Computed values

hexagonal SiC (4H, P6₃mc) containing 7.6×10²⁰ Mg atoms/cm³ in place of 1.56% of the C atoms (q = 0 dopants repeated periodically, hexagonal site bonded to 4 Si, r2SCAN lattice constants of the undoped host, Cₛ site symmetry, spin-orbit omitted) was studied in r2SCAN (remark: not checked against measurements; another form is close in energy, and other methods may prefer it), where its shift on doping of the lowest level into which the conduction band edge splits (minority spin) equals -1.341 eV, its spectral weight of the lowest level into which the conduction band edge splits (minority spin) equals 9 %, its shift on doping of the second-lowest level into which the conduction band edge splits (minority spin) equals 0.036 eV, its spectral weight of the second-lowest level into which the conduction band edge splits (minority spin) equals 62 %, its shift on doping of the third-lowest level into which the conduction band edge splits (minority spin) equals 0.241 eV and its spectral weight of the third-lowest level into which the conduction band edge splits (minority spin) equals 12 %.
Within LAK on r²SCAN geometries, Si3Ge (P-4m2) with Ti on 6.25% of the Ge sites (7.5×10²⁰ cm⁻³) (ordered alloy, periodic array of neutral dopants, at the undoped r2SCAN lattice, no spin-orbit coupling) (remark: not checked against measurements; the conduction band edge is ill-defined) is found to have a shift on doping of the lowest level into which the conduction band edge splits of -0.202 eV, a spectral weight of the lowest level into which the conduction band edge splits of 39 %, a shift on doping of the second-lowest level into which the conduction band edge splits of 0.254 eV and a spectral weight of the second-lowest level into which the conduction band edge splits of 47 %.